DFT results

[r2SCAN] Rh2Zn (No. 12): intensity reflection coefficient at 450 nm = 66 %, intensity reflection coefficient at 550 nm = 68 %, intensity reflection coefficient at 633 nm = 68 %, intensity reflection coefficient at 650 nm = 69 %
[r2SCAN shifted to the HSE06 gap with spin–orbit coupling] NaPbScF6 (No. 163): refractive index n (λ → ∞) = 1.57, optical permittivity ε_opt = 2.46, 589 nm refractive index = 1.59, Δn (long-wavelength limit) = 0.006, refractive-index anisotropy at 589 nm = 0.005, νd = 43
[r2SCAN] Mn2Ge (Pnma): Mn 3d projected DOS at the Fermi level (states/eV per Mn atom) = 0.64, Ge 4s projected DOS at the Fermi level (states/eV per Ge atom) = 0.019, Ge 4p projected DOS at the Fermi level (states/eV per Ge atom) = 0.38
[r2SCAN] CuAs2O6 (No. 12): bulk modulus B0 = 156 GPa
[r2SCAN with spin–orbit coupling] C12H12O2 (No. 14): spin-orbit-induced spin splitting in the valence band = 0.00 meV, k-linear spin-splitting coefficient of the valence band = 0.00 eV Å, conduction-band spin splitting = 0.00 meV, conduction band spin splitting parameter αc = 0.00 eV Å
[r2SCAN] PbCl2-type ThO2: E(VB) − E(VB−1) = 0.07 eV
[r2SCAN+U] PbNiTeO6 (No. 163): volume per atom = 11.9 Å³/atom
[r2SCAN] W3BC (Cmcm): average net Bader charge per W atom = 0.93 e, average net Bader charge per B atom = -1.08 e, average net Bader charge per C atom = -1.72 e
[r2SCAN+rVV10] Pb3SBr4 (No. 11): Pb 6s electron count per atom (filled states) = 2.0, VBM-referenced center of mass of the occupied Pb 6s partial DOS = -6.87 eV, Pb 6p electron count per atom (filled states) = 1.4, S 3p electron count per atom (filled states) = 4.7, VBM-referenced center of mass of the occupied S 3p partial DOS = -1.70 eV, Br 4p electron count per atom (filled states) = 5.4
[r2SCAN] Rb2Ba2NpO6 (No. 12): size of the spin moment per neptunium atom with spin-orbit interaction included = 0.95 Bohr magnetons, total spin moment (SOC included) = 0.95 μB per formula unit
[r2SCAN+rVV10] YAg3Cl7 (Cm): formation energy from the elements = -1.34 eV/atom
[r2SCAN+rVV10] Y2CI2 (No. 164): mn* parallel to the (001) plane = 0.36 mₑ, electron effective mass along the c axis = 3.2 mₑ
[r2SCAN] HfPd5Cu2 (I4/mmm): DOS at EF = 0.17 per eV per atom
[r2SCAN] Cr4N (I41md): formation energy from the elements = -0.17 eV/atom
[r2SCAN] Na6O(SeO4)2 (No. 225): volume per atom = 14.2 Å³/atom
[r2SCAN] Fe6Pd12Zn (No. 148): μ_Fe = 3.37 Bohr magnetons
[r2SCAN] Ni12ZnSb3 (No. 123): nearest-neighbour spacing d(Ni–Ni) = 2.49 Å, Ni–Zn nearest-neighbor distance = 2.49 Å, Ni–Sb nearest-neighbor distance = 2.57 Å
[r2SCAN shifted to the HSE06 gap] Ba3PaF10 (No. 63): RI at 589 nm (along a) = 1.55, n (E ∥ b, λ = 589 nm) = 1.53, refractive index for 589 nm light polarised parallel to the c-axis = 1.55
[r2SCAN+rVV10] C25H32N2O7 (P1): formation energy from the elements = -0.24 eV/atom
[r2SCAN] Hf3NiIr2Zn2Al (Amm2): absorptive part ε2 of the interband dielectric function averaged from 800 to 2500 nm = 44
[r2SCAN] Ni2IrPdAl4 (No. 166): Vzz(Ni) = -0.02 ×10²¹ V/m², Vzz(Pd) = 1.02 ×10²¹ V/m², asymmetry parameter η of the Pd EFG tensor = 0.00, abs(CQ) for Pd = 16.3 MHz, highest NQR transition frequency for Pd = 4.88 MHz
[r2SCAN+rVV10] Tl2U2HfTe6 (No. 12): magnetization M = 0.55 μ_B/atom
[r2SCAN+rVV10 shifted to the HSE06 gap] Tl5LaSe4 (No. 12): calculated absorption onset relative to the band gap = 0.90 eV, direct-transition absorption onset at α = 10 × 10⁴ cm⁻¹ = 1.91 eV, direct absorption coefficient at 589 nm = 14 per μm, ideal solar conversion efficiency of a 0.5 micron thick PV cell without phonon-assisted absorption = 10.4 %
[r2SCAN] Ru2ZnP (No. 63): volume per atom = 13.5 Å³/atom
[r2SCAN+rVV10] Rb3Dy2YS6 (No. 12) (remark: 4f levels left out): convex hull distance ΔE_hull = 0.0 meV/atom, density = 4.44 g/cm3
[r2SCAN+rVV10] TaRuS4 (No. 31), Ru-99 Mossbauer data: average isomer shift relative to Ru metal = -0.34 mm/s
[r2SCAN] Sr3Y2UN6 (No. 12): formation energy from the elements = -1.52 eV/atom
[r2SCAN+rVV10] Li2SrBr4 (C2/m): electron effective mass m* = 0.38 mₑ
[HSE06] TlPbNpBr6 (No. 9): calculated band gap = 3.22 eV
[r2SCAN] YPd5As (P4/mmm): Y 4d electron count per atom (filled states) = 1.9, centre of gravity of the occupied Y 4d states with respect to the Fermi energy = -3.18 eV, Pd 4d electron count per atom (filled states) = 9.3, centre of gravity of the occupied Pd 4d states with respect to the Fermi energy = -3.27 eV, As 4s electron count per atom (filled states) = 1.6, centre of gravity of the occupied As 4s states with respect to the Fermi energy = -12.40 eV
[r2SCAN] Cs3CaTc2O8 (No. 164): volume per atom = 20.0 Å³/atom
[r2SCAN] La2IrSn2 (C2/m): La 5d electron count per atom (filled states) = 2.0, centre of gravity of the occupied La 5d states with respect to the Fermi energy = -2.23 eV, La 4f electron count per atom (filled states) = 0.2, centre of gravity of the occupied La 4f states with respect to the Fermi energy = -1.51 eV, Ir 5d electron count per atom (filled states) = 8.1, centre of gravity of the occupied Ir 5d states with respect to the Fermi energy = -2.43 eV